{"formula": "triclinic C32H36FeN4", "sg": "P-1, No. 2", "xc": "r²SCAN+rVV10", "second-order elastic constant C45 [GPa]": 0.6, "second-order elastic constant C46 [GPa]": -0.9, "second-order elastic constant C56 [GPa]": -3.3}
{"formula": "Sr2MgCu3Ge4", "sg": "P-4m2", "xc": "r2SCAN", "E_f [eV atom⁻¹]": -0.38}
{"formula": "tetragonal TiTaPd4", "sg": "P4/mmm, No. 123", "xc": "r2SCAN", "remark": "metallic, and in good metals electrons carry most of the heat", "K/G": 3.13, "longitudinal wave speed cL [km/s]": 4.95, "vt [km/s]": 2.34, "vm [km/s]": 2.64, "T_Debye [K]": 315, "amorphous limit of the lattice thermal conductivity [W/(m·K)]": 0.86}
{"formula": "CeCuGa3", "sg": "I4mm", "xc": "r2SCAN", "unscreened free-carrier plasma energy ħω_p [eV]": 3.78, "minimum unscreened plasma energy over polarizations [eV]": 3.20, "lowest plasmon frequency [eV]": 13.75, "quasi-static Q_LSPR (−ε1/ε2) at 633 nm": 0.07, "solar absorptance of an opaque sample [%]": 40, "luminous transmittance of a 10 nm thick film [%]": 20}